Calculated properties

The reaction O-[C3H9Si]* + Hf(NEtMe)4 → O-Hf(NEtMe)3* + [C3H9Si]NEtMe (Hf(NEtMe)4 = tetrakis(ethylmethylamido)hafnium) at a full inhibitor layer of (dimethylamino)trimethylsilane (bound by SiMe3(NMe2) + H* → SiC3H9* + C2H7N; 2.8 per nm²), less one molecule per cell, on amorphous SiO2 with 4.1 OH/nm² (1.45 nm² cell, gas at 10 Pa) was studied in transition-state theory on HSE06-D3(BJ)//r²SCAN+rVV10 (remark: not checked against measurements; one patch of a glass that a learned potential made; the slab has a lower form; with estimated vibrations), where its log10[k(250 °C)/s⁻¹] for the adsorbed precursor state reacting equals -15.9. Within transition-state theory on rev-vdW-DF2//r²SCAN+rVV10, the reaction [C6H17N2Si]* + MoO2Cl2 → Cl* + [C6H17N2Si]MoO2Cl* at a full inhibitor layer of bis(dimethylamino)dimethylsilane (bound by SiMe2(NMe2)2 → SiC6H17N2* + ½ H2; 1.9 per nm²) on clean Ru(0001) (1.57 nm² cell, gas at 10 Pa) (remark: not checked against measurements; from a constrained structure, not a true saddle; the adsorbed precursor is ionized, so this holds only at about one per cell; with estimated vibrations) is found to have a log10[k(400 °C)/s⁻¹] for the adsorbed precursor state reacting of 3.9. Within transition-state theory on HSE06-D3(BJ)//r²SCAN+rVV10, the reaction O-H* + Ru(tmm)(CO)3 → O-Ru(CO)3(tmm·H)* (Ru(tmm)(CO)3 = tricarbonyl(trimethylenemethane)ruthenium) at a full inhibitor layer of butanethiol (bound by BuSH + OH* → C4H9S* + H2O; 5.2 per nm²) on amorphous InGaZnO4 with 6.9 OH/nm² (1.16 nm² cell, gas at 10 Pa) (remark: not checked against measurements; from a constrained structure, not a true saddle; one patch of a glass that a learned potential made; the slab has a lower form; with estimated vibrations) is found to have a log10[k(250 °C)/s⁻¹] for the adsorbed precursor state reacting of -37.4. Within transition-state theory on optB88-vdW//r²SCAN+rVV10, the reaction N-H* + Ru(EtCp)(NC4H4) → N-Ru(NC4H4)* + EtCpH (Ru(EtCp)(NC4H4) = (ethylcyclopentadienyl)(pyrrolyl)ruthenium) on a-Si3N4 surface bearing 4.3 NH2 groups and 4.3 NH groups per nm² (1.16 nm² cell, gas at 10 Pa) (remark: r2SCAN+rVV10 missed its lab check on sticking probabilities; its edge-sharing tetrahedra may be unusually reactive; one patch of a glass that a learned potential made; the slab has a lower form; with estimated vibrations) is found to have a log10[k(250 °C)/s⁻¹] for the adsorbed precursor state reacting of -4.9. Within transition-state theory on HSE06-D3(BJ)//r²SCAN+rVV10, the reaction O-H* + Ru(chd)(CO)3 → O-Ru(CO)3(chd·H)* (Ru(chd)(CO)3 = tricarbonyl(1,3-cyclohexadiene)ruthenium) on amorphous Al2O3 with 7.2 OH/nm² (1.11 nm² cell, gas at 10 Pa) (remark: r2SCAN+rVV10 missed its lab check on sticking probabilities; a lower path may exist; one patch of a glass that a learned potential made; the slab has a lower form; with estimated vibrations) is found to have a log10[k(250 °C)/s⁻¹] for the adsorbed precursor state reacting of -5.6. Within transition-state theory on optB88-vdW//r²SCAN+rVV10, the reaction HCOOH → O2CH* + H* (by O-H scission, with the H going to the surface's N) on bare TiN(100) surface (1.16 nm² cell, gas at 10 Pa) (remark: r2SCAN+rVV10 missed its lab check on sticking probabilities) is found to have a log10[k(250 °C)/s⁻¹] for the adsorbed precursor state reacting of 12.9, a log10(k_rev/s⁻¹) at 250 °C of 7.7 and a log10 of the forward turnover frequency in s⁻¹ at 250 °C, neglecting the reverse reaction of 4.5. The reaction MoCl5 → MoCl4* + Cl* at a full inhibitor layer of ethanol (bound by EtOH + OH* → C2H5O* + H2O; 5.9 per nm²), less one molecule per cell, on amorphous HfO2 with 6.7 OH/nm² (1.19 nm² cell, gas at 10 Pa) was studied in transition-state theory on rev-vdW-DF2//r²SCAN+rVV10 (remark: not checked against measurements; its electronic state is in doubt; one patch of a glass that a learned potential made; with estimated vibrations), where its log10[k(400 °C)/s⁻¹] for the adsorbed precursor state reacting equals -2.9. The reaction Hf(NMe2)4 → Hf(NMe2)3* + NMe2* (Hf(NMe2)4 = tetrakis(dimethylamido)hafnium) at a full inhibitor layer of (dimethylamino)trimethylsilane (bound by SiMe3(NMe2) → SiC5H14N* + ½ H2; 2.0 per nm²) on clean Co(0001) (1.47 nm² cell, gas at 10 Pa) was studied in transition-state theory on optB88-vdW//r²SCAN+rVV10 (remark: not checked against measurements; a structure isn't fully relaxed; from a constrained structure, not a true saddle; the inhibitors move aside, over an unknown barrier; with estimated vibrations), where its log10[k(250 °C)/s⁻¹] for the adsorbed precursor state reacting equals -12.5. The reaction Mo(cht)(CO)3 → C10H7MoO3* + H* (by C-H scission; Mo(cht)(CO)3 = tricarbonyl(cycloheptatriene)molybdenum) at a full inhibitor layer of trimethoxy(propyl)silane (bound by Si(nPr)(OMe)3 → SiC5H13O2* + CH2O* + ½ H2; 2.0 per nm²) on clean W(110) (1.48 nm² cell, gas at 10 Pa) was studied in transition-state theory on rev-vdW-DF2//r²SCAN+rVV10 (remark: not checked against measurements; an unconfirmed saddle; the inhibitors move aside, over an unknown barrier; with estimated vibrations), where its log10[k(250 °C)/s⁻¹] for the adsorbed precursor state reacting equals -9.2. Within transition-state theory on HSE06-D3(BJ)//r²SCAN+rVV10, the reaction Ru(tmm)(CO)3 → Ru(tmm)(CO)2* + CO (Ru(tmm)(CO)3 = tricarbonyl(trimethylenemethane)ruthenium) at a full inhibitor layer of acetic acid (bound by AcOH + OH* → C2H3O2* + H2O; 4.1 per nm²), less one molecule per cell, on amorphous TiO2 with 4.1 OH/nm² (1.46 nm² cell, gas at 10 Pa) (remark: not checked against measurements; from a constrained structure, not a true saddle; one patch of a glass that a learned potential made; with estimated vibrations) is found to have a log10[k(250 °C)/s⁻¹] for the adsorbed precursor state reacting of -4.5. The reaction O-H* + Hf(NMe2)4 → O-Hf(NMe2)3* + HNMe2 (Hf(NMe2)4 = tetrakis(dimethylamido)hafnium) at a full inhibitor layer of butanethiol (bound by BuSH + OH* → C4H9S* + H2O; 3.0 per nm²) on hydroxylated (-111) surface of monoclinic ZrO2, with 4.5 bridging OH groups per nm² (1.33 nm² cell, gas at 10 Pa) was studied in transition-state theory on optB88-vdW//r²SCAN+rVV10 (remark: not checked against measurements; with estimated vibrations), where its log10[k(250 °C)/s⁻¹] for the adsorbed precursor state reacting equals -7.2. Within transition-state theory on rev-vdW-DF2//r²SCAN+rVV10, the reaction Mo(NMe2)4 → Mo(NMe2)3* + NMe2* (Mo(NMe2)4 = tetrakis(dimethylamido)molybdenum) at a full inhibitor layer of bis(dimethylamino)dimethylsilane (bound by SiMe2(NMe2)2 → SiC6H17N2* + ½ H2; 2.0 per nm²) on clean Mo(110) (1.54 nm² cell, gas at 10 Pa) (remark: not checked against measurements; an unconfirmed saddle; its electronic state is in doubt; the inhibitors move aside, over an unknown barrier; with estimated vibrations) is found to have a log10[k(250 °C)/s⁻¹] for the adsorbed precursor state reacting of -10.9.